[LDA] monoclinic Ga2S3 (Cc): average electron effective mass = 0.21 mₑ
[WC] SnZrBa₂O₆ (P4/mmm, #123): average electron effective mass = 0.30 mₑ
[LDA] RbBr₂I (P4/mmm, #123) (remark: doubtful): average electron effective mass = 0.15 mₑ
[PBEsol] GaScSi₂O₇ (C2, #5): average electron effective mass = 0.63 mₑ
[r²SCAN] La₂O₂Se (P-3m1, #164), biaxially strained by +0.5% in the (10-10) plane (remark: doubtful): average electron effective mass = 0.90 mₑ
[PBEsol] In2GaAl3N6 (Cm), -1.6% uniaxial strain along [010]: average electron effective mass = 0.19 mₑ
[PBE+D3] rock-salt CaS (Fm-3m), -1.5% biaxial strain in the (001) plane (remark: doubtful): average electron effective mass = 0.40 mₑ
[LDA] Mo₄SeTe₇ (P3m1, #156) (remark: doubtful): average electron effective mass = 0.80 mₑ